First-principles data

HSE06 gives Ag_Ge in germanium (at the measured lattice, charge -2, spin 1/2, about Cs symmetry, nucleus: Ge with 4 Ge at 2.43 to 2.46 Å, 6.17 Å from the atom with the most spin) (remark: probably depends on the cell's size; sensitive to the k-mesh; the isotropic part lacks core polarization) a principal ⁷³Ge hyperfine value (smallest in size) of -4.61 MHz, a principal ⁷³Ge hyperfine value (middle in size) of -4.61 MHz and a principal ⁷³Ge hyperfine value (largest in size) of -7.08 MHz.